| crystal | symmetry | case | functional | Γ_4ph/Γ_total of heat-carrying phonons at 300 K (r2SCAN, BTE) [%] | Λ50 at 300 K (phonon BTE, r2SCAN) [nm] |
|---|---|---|---|---|---|
| V₂TcCo₃Si₂ | Pn3̄m | temperature: 300 | r2SCAN | 5.7 | 34.7 |